Task: estimate the HSE result for substitutional Sc on an Hf site near the amorphous HfO2/amorphous InGaZn4O7 interface (distance to interface 1 = 0.7 Å, in a-HfO2, O coordination number 5) (remark: one site in one model; a metastable level; involves a charge at which the stack's own anions bond to each other; this method missed its lab check; includes rebonding).
Answer: mass-weighted structural difference between the equilibrium geometries in charge states +1 and 0 8.3 amu^½ Å